AuCsTe (space group Pmma, orthorhombic) / G0W0 with spin-orbit coupling / theoretical E_g: 2.3 eV
DySCl (space group P2₁/c, monoclinic) / HSE06 (remark: 4f levels left out) / theoretical E_g: 3.7 eV
disodium diselenide (space group P6₃/mmc, hexagonal) / HSE06 / theoretical E_g: 1.4 eV
BeAg₂GeSe₄ (space group I4̄, tetragonal) / r²SCANh / theoretical E_g: 1.8 eV
GeS2 (space group P63mc) / an optimally tuned hybrid with spin-orbit coupling / theoretical E_g: 1.3 eV; vs observed: GeS2 (phase not stated): band gap 3.4 eV
cubic trizinc dinitride / HSE06 / theoretical E_g: 0.9 eV; vs observed: Zn3N2 (Ia-3): optical gap 1.52 eV (film, direct transition assumed, optical absorption)
ZnCuAgSiTe₄ (space group I4̄, tetragonal) / an optimally tuned hybrid with spin-orbit coupling / theoretical E_g: 1.1 eV
platinum(IV) sulfide (space group P3̄m1, trigonal) / HSE06+D3 / theoretical E_g: 0.7 eV; vs observed: band gap 0.95 eV
cristobalite-type phosphoryl nitride (space group I2₁2₁2₁, orthorhombic) / HSE06 / theoretical E_g: 6.8 eV
rocksalt calcium sulphide / GW (G0W0 from r²SCAN) / theoretical E_g: 4.4 eV; vs observed: band gap 4.4 eV
PtCoSc₄ (space group I422, tetragonal) / r2SCAN / theoretical E_g: 0.0 eV
NiLa₅I₅ (space group C2/m, monoclinic) / HSE06 / theoretical E_g: 0.0 eV
Tl2TiO3 (space group Pnma) / r²SCAN+rVV10 / theoretical E_g: 2.4 eV
Al₂BiSe₄ (space group P4/nnc, tetragonal) / HSE06+D3 / theoretical E_g: 3.0 eV
LiNbO3-type zinc metatitanate / DD-r²SCANH with spin-orbit coupling / theoretical E_g: 5.0 eV; vs observed: ZnTiO3 (R-3): band gap 3.1 eV
MgSr₃GeN₄ (space group Pnna, orthorhombic) / HSE06 / theoretical E_g: 2.6 eV